Computed values

Compound, System, Method, Largest fluorine–niobium–oxygen bond angle [deg]
gaseous NbF5(OH2), name: aquapentafluoroniobium, ωB97X-D3(BJ), 178